{"compound": "CdBi2Te2Se2", "space_group": "C2, No. 5", "method": "DFT (PBEsol)", "mean distance from Bi to its 2 nearest neighbours [Å]": 2.845}